Computed values

Within r2SCAN+rVV10//rev-vdW-DF2, the reaction Mo(PhEt)2* → Mo(cyclo[C(CHCH3)CHCHCHCHCH])(PhEt)* + H* on Mo(321) precovered with 5.4 CO per nm² (1.67 nm² cell, PhEt: ethylbenzene) (remark: the same calculation in rev-vdW-DF2 missed its lab check on clean surfaces' barriers; an adsorbate's ring lies on the surface, and has nearly left its metal; the barrier may be too low, as DFT didn't follow the whole path) is found to have an ETS − EIS, with the adsorbed reactant as initial state of 0.77 eV.
Within PBEsol ΔSCF on r2SCAN+rVV10 geometries, a surface N atom (bonded to H and 3 Ti, and to Al of the adsorbate; donating an H bond to N; 0.2 Å above the adsorbate-free surface's top heavy atom) beside intact adsorbed AlMe2(OiPr) on NH-terminated TiN(111) (1 ML of NH on the sites of the next N layer) (θ = 1.08 nm⁻²) (remark: its lab check passed, but had no case like this; an idealized termination) is found to have a N 1s binding energy (referenced to the Fermi level, calibrated to one measured line) of 397.13 eV and a ΔBE(N 1s) vs. the substrate peak of -0.31 eV.